Calculated properties

Compound & Space group & Case & Theory & Remark & Result \\
\hline
the gas-phase dissociative ionization e⁻ + BeH2 → BeH + H⁺ + 2 e⁻ & - & - & B2GP-PLYP-D3(BJ)//ωB97X-D3(BJ) & not checked against measurements & 0 K thermochemical threshold energy 17.45 eV \\
AlN (wurtzite), Lu content 8.33% of cation sites & - & (0001) thin film under +1% biaxial strain, one quasirandom Al44Lu4N48 supercell, monodomain state & LDA & the same calculation in r2SCAN+rVV10 missed its lab check & effective thin-film piezoelectric coefficient d33,f (substrate-clamped, along the surface normal) 7.22 pm/V \\
In-Ga-O in the amorphous phase (In:Ga at. ratio 1:1) & - & In atom (neighbours O at 2.03, 2.07, 2.08 and 2.12 Å; nearest metal In at 3.25 Å; 2.13 Å from the defect) at an O vacancy (charge +1; the missing O was bonded to 3 In and 1 Ga; nearest metals In at 1.9 Å, In at 2.1 Å, Ga at 2.4 Å, In at 2.6 Å and In at 3.8 Å) & r2SCAN & not checked against measurements; a learned potential made the glass; this method's Ga and In couplings were 30 to 70% too small in two measured radicals; the isotropic part lacks core polarization; this form is never the stable one in HSE06 & isotropic hyperfine constant A_iso of ¹¹⁵In 365 MHz; smallest-magnitude eigenvalue of the In-115 hyperfine matrix 343 MHz; intermediate-magnitude principal value of the ¹¹⁵In hyperfine tensor 349 MHz; ¹¹⁵In A-tensor principal value (largest by absolute value) 403 MHz \\
a-SiO2 (4.1 OH/nm²) & - & C atom (bonded to H, C and N; one of 2 alike) of intact adsorbed 1,3-dimethylimidazol-2-ylidene, coverage = 0.69/nm2 & PBEsol ΔSCF on r²SCAN+rVV10 geometries & not checked against measurements; one small patch, and a learned potential made the glass; the surface is metastable, as it has a lower form; at best metastable, as a reacted form is lower & core-level C 1s binding-energy shift (relative to C bonded to H, C and N in gaseous IMe) 1.14 eV \\
Rh & Fm-3m & Sb_{Rh} center & RPBE + defect scattering theory & - & dρ_0/dc (c → 0) 3.55 μΩ cm per at.% \\
(111)-oriented bixbyite In2O3 hydroxylated to 3.4 bridging OH per nm² and then covered with 4.5 adsorbed HCl per nm² & - & removal of one surface atom as InCl3(g), surface unit cell of 1.78 nm² & RPBE//r²SCAN+rVV10 & not checked against measurements; a rebuilt layer, which a real surface needn't reach; an upper bound & ΔE_removal at the most favorable site found, with any ligands drawn from the surface 0.77 eV \\
clean AlN(10-10) & - & band of the N-H stretch of NH bonded to Al and N (one mode per cell) at the reacting site after the step N2H4(g) → N2H3* + H* (at two bonded surface atoms (bare Al and bare N)), 1.2 nm² supercell & r²SCAN+rVV10 & the product may have lower forms & average length of the stretching bonds 1.014 Å; axial component of the bond's Cartesian interatomic force constant 41.2 eV/Å² \\
Hf0.75Zr0.25O2:Sc (Pca2₁, 6.25% cation-site substitution, 1.56% of O sites vacant for charge balance) & - & fully relaxed Hf23Zr7Sc2O63 supercell, one special quasi-random structure & r²SCAN+rVV10 & - & effective number of nearest neighbors of O 3.4; average bond length of O 2.131 Å \\